DFT results

formula; symmetry; method; result
Ba₃CeTe₇; Imm2, no. 44; HSE06; calculated band gap 0.8 eV
Br₄KSc; P1̄, no. 2; r2SCAN; volume 33 Å3/atom